DFT results

1. (010)-oriented FeVO₄·H₂O surface (P-1, #2), outermost layer H (out of OH), subsurface O, H, O (out of OH) and Fe, from the bulk band edges: HSE06 ionization energy 7.77 eV
2. (101)-oriented MgZnSe₂ surface (I-42d, #122), outermost layer a half-occupied layer of Se, subsurface Mg, from the bulk band edges: HSE06 ionization energy 6.61 eV
3. Rb3W2Cl9 (P63/mmc), (10-11) surface, ending in Cl over Rb, from the bulk band edges: r2SCAN+U+rVV10 ionization energy 5.82 eV
4. (100)-oriented Cs₃BiO₃ surface (P2₁3, #198), outermost layer O, subsurface Cs, BiO and Cs₂O, from the bulk band edges: r2SCAN+rVV10 ionization energy 4.48 eV